Calculations on NiS (F-43m) with PBE yield a density ρ of 4.70 g cm⁻³, a ΔE vs. competing phases of 29 meV atom⁻¹, a cohesive energy per atom of 4.26 eV atom⁻¹ and a DOS at EF of 1.04 per eV per atom. When NiS (millerite, R3m) is measured, the density is 5.5 g/cm³ (specific gravity). When NiS (phase not stated) is measured, the cohesive energy is 797 kJ/mol (heats of formation). Calculations on AcAg2KCl6 (P-1) with r²SCAN+rVV10 yield a density ρ of 4.72 g cm⁻³, a ΔE vs. competing phases of 33 meV atom⁻¹ and a cohesive energy per atom of 3.80 eV atom⁻¹.